Within PBE+D3(BJ), a sheet of BiSb3S6 (-0.8% biaxial strain in its plane) is found to have a calculated bandgap energy of 0.87 eV.